Computed values

Q: What does ωB97M-V//r2SCAN+rVV10 give for CO adsorbed on the clean α-Al2O3(0001) surface (not dissociated, surface concentration 0.73E14 cm-2)?
A: The adsorption energy, negative when adsorption is favourable is -0.63 eV.

Q: What does rev-vdW-DF2//r2SCAN+rVV10 give for the reaction OH(surface) + HCl(g) → Cl(surface) + H2O(g) on hydroxylated monoclinic HfO2(-111), with 2.3 terminal OH and 2.3 bridging OH per nm², after replacing 1.5 OH per nm² by Cl (1.31 nm² cell) (remark: not checked against measurements)?
A: The mean energy of reaction for building up this coverage from zero is -0.46 eV and the ΔE_r averaged over the coverage interval starting at 0.8 nm⁻² and ending at this coverage is -0.48 eV.

Task: estimate the r2SCAN+rVV10 result for a rutile-type TiO2–GeO2 superlattice with (110) interfaces (1 and 1 cation planes in turn, stress-free, space group Pmmm, the ideal rutile cell's axes a ≤ b) (remark: this method missed its lab check; functionals disagree on whether it's polar; undoped rutile TiO2 comes out much too soft).
Answer: wavenumber of the soft transverse optical phonon polarised along a 101 1/cm, ω_soft (E ∥ b) 101 1/cm, soft-mode frequency along the c axis 49 1/cm, fraction of the a-axis ionic permittivity due to the soft mode 0.16, relative contribution of the soft mode to the lattice dielectric constant along b 0.16 and relative contribution of the soft mode to the lattice dielectric constant along c 0.87

Q: What does optB88-vdW//rev-vdW-DF2 give for the reaction Ti(CH3C(CH3)O)* → Ti* + CH3C(CH3)O* on Si-terminated C49-TiSi2(021) (axes a < c < b) (remark: this method puts whole depositions too far uphill; the surface itself rearranges)?
A: The ΔE_rxn (species adsorbed separately) is 0.69 eV.

Q: What does r2SCAN+rVV10 give for polar orthorhombic (space group No. 29) ZrO2 co-substituted with Gd (6.25% of cation sites) and Ce (3.12% of cation sites) plus compensating O-site vacancies (1.56% of O sites) (no applied stress, one quasirandom Zr29Gd2CeO63 supercell, single-domain homogeneous reversal, Pbcm-mediated, O crossing from one side of the cation planes to the other) (remark: this method missed its lab check; real films switch at far lower fields)?
A: The intrinsic coercive field for forward switching, from the steepest slope of the energy path is 13.5 MV/cm and the theoretical intrinsic coercivity from the steepest slope of the polarization-reversal path, backward is 16.8 MV/cm.

Task: estimate the HSE06 result for a silicon-site vacancy in zinc-blende Si0.5Ge0.5 (an ordered alloy, charge -3, spin 1/2, about C2v symmetry, nucleus: Ge with 3 Si at 2.43 to 2.47 Å, with the most spin, mean of 2 alike).
Answer: Voronoi spin population of the atom 0.201 electrons, integrated s spin density inside the atomic PAW sphere 0.056 electrons and PAW-sphere p spin population of the atom 0.077 electrons

Task: estimate the PBEsol result for substitutional Ar (Mo site) at the 1/2⟨111⟩ dislocation of edge character in Mo in Im-3m (b = 1/2⟨111⟩, ξ ∥ ⟨112⟩, (110) glide plane, defect repeated periodically every 7.7 Å along the line).
Answer: nearest-neighbor distance of Ar in the bulk 2.73 Å and q_Löwdin(Ar), bulk 0.43 e

Task: estimate the G₀W₀@r2SCAN + r2SCAN relaxation energies result for Nb on C's site in 4H-SiC in P63mc (on the 2a site with 4 Si neighbours at a mean 1.89 Å) (remark: less sure for a partly filled d or f shell; the host's gap may be too narrow; not converged with the cell's size; not checked against measurements).
Answer: transition level ε(+2/+1) measured from the VBM 1.44 eV